DFT results

hexagonal Pd2Si (space group P-62m, #189), dissolved Sc, chemical-potential range limited by precipitation of the pure elements or by vacancies forming spontaneously, without other compounds as competing phases by r2SCAN (remark: this method missed its lab check) => equilibrium E_a for Pd-vacancy-assisted diffusion from the ground-state site, Pd-rich 4.26 eV, activation energy for Pd-vacancy-mediated diffusion at equilibrium under Si-rich conditions, referenced to the most stable site 1.63 eV